With transition-state theory on r2SCAN+rVV10 (no better than guessing on published processes), we obtain for the initial uptake of tetrakis(dimethylamido)hafnium after the inhibitor butylphosphonic acid (100 Pa; a full layer wherever it stays) on clean Mo(110) compared with amorphous HfO₂ with an OH density of 6.7 nm⁻² (precursor pressure at the surface 10 Pa) (remark: this method missed its lab check on sticking probabilities; first steps on ideal surfaces, not a film's selectivity; one patch of a glass that a learned potential made; this approach missed its lab check on selectivity; uptake on HfO2 is rough; uptake on Mo(110) may be too low) a log10 of the uptake rate on Mo(110) over that on HfO2 (150 °C) of -61.2, a log10 of the uptake rate on Mo(110) over that on HfO2 (250 °C) of -49.2 and a log10 of the uptake rate on Mo(110) over that on HfO2 (350 °C) of -41.1.